Computed values

According to vdW-DF2, atomic O adsorbed on bare NiSi(010), in the setting Pnma, whose b is the shortest axis (surface coverage 0.89 /nm²) (remark: may include a relaxation of the slab itself; the thin slab distorts; the surface is metastable, as it has a lower form; a bond of the surface opens) has a closest bonding distance of adsorbate O to surface Si of 1.72 Å.
At the rev-vdW-DF2 level, Al(CH3)I2 adsorbed on Mo(111) shows a ΔZPE_ads of -0.01 eV, a total net Bader charge summed over the adsorbate atoms of -0.39 e, a work function shift on adsorption at 1 adsorbate per 1.2 nm² of 0.09 eV and a highest-frequency harmonic mode of the adsorbate of 2978 cm^-1.
At the HSE06 on r2SCAN geometries level, an In atom (bonded to 5 O at 2.08 to 2.21 Å) in amorphous phase of In-Ga-Zn-O with 4:2:3 cation stoichiometry (defect-free quenched configuration #5) (remark: such values missed their lab check, which had only other elements; a learned potential made the glass) shows a ¹¹⁵In nuclear quadrupole coupling constant (C_Q) of -217 MHz.
At the optB88-vdW//rev-vdW-DF2 level, the reaction SiI2CH3* → CH3* + SiI2* on Si-terminated Mo3Si(110) (remark: not checked against measurements) shows a reaction energy with each species adsorbed separately of 0.38 eV.
At the LAK on r2SCAN geometries level, an In atom (bonded to 4 O; to 5 O without the defect; 2.10 Å from the defect) at an O vacancy holding two H (charge +2; as one H on metal and a hydroxyl; the missing O was bonded to 3 In; nearest metals In at 2.1 Å, In at 2.2 Å, In at 2.9 Å, Zn at 3.5 Å and In at 3.6 Å) in amorphous indium zinc oxide with an atomic In:Zn ratio of 1:5 (remark: such values missed their lab check, which had only other elements; a learned potential made the glass) shows a ¹¹⁵In nuclear quadrupole coupling constant (C_Q) of -421 MHz.
According to HSE06 on r2SCAN geometries, a Ga atom (bonded to 4 O; 2.87 Å from the defect) at interstitial H (charge -1; as H on metal; nearest metals Ga at 1.6 Å, Zn at 1.8 Å, Zn at 2.8 Å, Ga at 2.9 Å and Ga at 2.9 Å) in amorphous gallium zinc oxide with an atomic Ga:Zn ratio of 1:2 (remark: such values missed their lab check; a learned potential made the glass; usually not the lowest form at this charge) has a ⁷¹Ga NMR quadrupolar coupling parameter C_Q of 20.3 MHz.
At the PBE0-D3(BJ)/SMD//B3LYP-D4 level, the aqueous cleavage of the Si-Si bond of SiH2(SiH3)-SiH3 (a cluster model of silicon) by water (helped by H3PO4) (3 further explicit waters, etchant at 1 mol/L, direct path with no adduct) (remark: this method missed its lab check) shows a ΔG of the reactant complex vs. separated reactants (25 °C) of 24.9 kJ/mol, a Gibbs energy of activation Δ‡G at 25 °C referenced to the separated reactants (Si–O bond making, Si–Si bond breaking, 3 hydrogen transfers) of 140.2 kJ/mol and a G_rel of the product complex (25 °C, reference: infinitely separated reactants) of -14.8 kJ/mol.
At the PBE0-D3(BJ)/SMD//B3LYP-D4 level, the aqueous cleavage of the Si-O bond of Si(C3H7)(OH)2-OSiH3 (a cluster model of a low-k film or a silane's monolayer) by HF with H3O⁺ (3 further explicit waters, etchant at 1 mol/L, its parts already together, associative path) (remark: this method missed its lab check; in ωB97M-V/SMD it lies below a neighboring minimum, so is no barrier from that side) shows a Gibbs free energy of TS3 (Si-O bond cleavage) relative to the separated reactants at 25 °C of 55.4 kJ/mol.
At the ωB97X-D3(BJ) level, gaseous Ni(MeCp)(OH)⁻ (doublet, anion of: hydroxo(methylcyclopentadienyl)nickel) shows a zero-point energy of 3.327 eV.
At the DD-r2SCAN level, rhodium at the gallium position in InGaZnO4 in P2/m (cation-ordered structure, total magnetic moment 0 μB for q = +2 and 1 μB for q = +1) (remark: a lower electronic state was found; such barriers missed their lab check, and real ones can be far lower) shows an E_b (Marcus), electron capture, q = +2 of 0.77 eV, a classical hole-capture energy barrier from the crossing of the configuration-coordinate curves, initial charge +1 of 0.00 eV and an activation barrier for capture of a hole at charge +1, Marcus model of 0.01 eV.
At the r2SCAN+rVV10//rev-vdW-DF2 level, *CHC(O)O → *CHCO + *O over Cu(111) (remark: the same calculation in rev-vdW-DF2 missed its lab check) shows an E_a from the adsorbed reactant of 0.39 eV.
According to ωB97X-D3(BJ), gaseous SnO (name: tin monoxide) has a tin–oxygen distance of 1.810 Å.
At the r2SCAN level, w-Zn0.67Mg0.33O:Ca with Ca at 8.33% of cation sites (fully relaxed, single Zn28Mg16Ca4O48 SQS) (remark: not checked against measurements) shows a low-frequency dielectric constant for E ⊥ c, clamped cell of 7.32 and an ε_33^S (static) of 8.57.
At the r2SCAN+rVV10 level, polar Pca2₁ ZrO2 with cation-site Gd and anion-site F fractions of 6.25% and 3.12% respectively (zero stress, single Zr30Gd2O62F2 SQS, homogeneous polarization switching via Pbcm, O ions crossing the cation planes) shows a mean anion travel with respect to the cation sublattice of 0.718 Å and an effective charge of an anion over its travel of -1.96 e.
According to r2SCAN, CsCl-type AuZn (remark: not checked against measurements; the phonons aren't converged; the lattice has imaginary phonons at 295 K in one or more functionals) has a ρ₀ × λ, isotropic constant electron mean free path of 8.29 ×10⁻¹⁶ Ω m².
According to B2GP-PLYP-D3(BJ)//ωB97X-D3(BJ), the electron-induced cleavage of a free Pt(CO)2(PF3) molecule into neutral Pt(CO)2, the PF3⁺ fragment ion and 2 outgoing electrons (remark: not checked against measurements) has a reaction threshold energy from thermochemistry at 0 K of 12.34 eV.
According to HSE06 on r2SCAN geometries, an O atom (bonded to 1 In and 3 Zn; 2.63 Å from the defect) at an O vacancy holding one H (charge -1; as H on metal; the missing O was bonded to 2 In and 2 Zn; nearest metals Zn at 1.6 Å, In at 1.9 Å, Zn at 2.3 Å, In at 2.8 Å and Zn at 3.5 Å) in amorphous phase of In-Ga-Zn-O with 1:1:2 cation stoichiometry (remark: such values missed their lab check; a learned potential made the glass; metals trap two of the electrons, and in HSE06 such forms are almost never as stable as charge +1) has an oxygen-17 quadrupolar coupling C_Q of -2.07 MHz.
According to r2SCAN, interstitial O paired with W substituting for Al in Al in Fm-3m (108-site cell, 5.23 Å separation, no common host neighbours, O with 4 Al neighbours) (remark: not checked against measurements; may not be converged with the k-mesh) has an E_b (positive if bound) of 0.044 eV.
According to ωB97X-D3(BJ), gaseous PF2⁻ (singlet, anion of: phosphorus difluoride) has a harmonic wavenumber of normal mode 1 of 3 in order of increasing frequency of 312 cm^-1, a harmonic wavenumber of normal mode 2 of 3 in order of increasing frequency of 654 cm^-1 and a harmonic wavenumber of normal mode 3 of 3 in order of increasing frequency of 696 cm^-1.
At the r2SCAN+rVV10 level, the reaction Si-H + H2 → Si-H + H2 of one molecule with one Si-H bond in H12Si108 model of a-Si:H with 10% H (at one 1.49 Å bond picked as typical, with the attacked Si bonded to 1 H and 3 Si, and the leaving H to 1 Si, with the molecule beside it, before it reacts) (remark: a learned potential made the glass) shows an atoms-in-molecules (AIM) charge on the Si undergoing attack of 0.72 e, a q_Bader(leaving H) of -0.62 e, a Bader effective charge of the attacking H atom from the molecule of -0.04 e and a QTAIM charge of the transferred H atom of 0.00 e.
At the PBEsol level, the band of the Si-H stretch of SiH bonded to three Si (the lower in wavenumber of 2 such; one mode per cell) at the reacting site after the step Si-H* + SiMe3(NMe2) → Si-SiMe3* + HNMe2 on hydrogen-terminated silicon (111) with one hydrogen atom on every surface atom (computational cell 1.2 nm² in area) (remark: the product may have lower forms) shows an average length of the stretching bonds of 1.511 Å.
At the r2SCAN-D4/SMD//B3LYP-D4 with 12 explicit outer waters level, the dissociation of [VOCl2(H2O)3]⁺ into [VOCl2(OH)(H2O)2] and H⁺ in aqueous solution (remark: the same calculation in ωB97M-V/SMD missed its lab check; the method's mean absolute error on like measurements is 2.6 log units; a species may have a lower form) shows a pKa value at 25 °C of -5.5.
At the HSE06 ΔSCF on r2SCAN+rVV10 geometries level, a Cl atom (bonded to Al, and to Al of the surface) of intact adsorbed AlCl3 on a-Al2O3 (7.2 F/nm²) (at a coverage of 0.90/nm²) (remark: not checked against measurements; one small patch, and a learned potential made the glass; the surface is metastable, as it has a lower form; a bond of the surface opens) shows a chemical shift ΔE_b of the chlorine 2p3/2 binding energy relative to chlorine bonded to aluminum in AlCl3 vapour of -0.27 eV.
At the CCSD(T)//ωB97X-D3(BJ) level, the gas-phase dissociative electron attachment e⁻ + SeO2Cl2 → SeO2Cl⁻ + Cl (remark: not checked against measurements) shows a reaction threshold energy from thermochemistry at 0 K of -2.49 eV.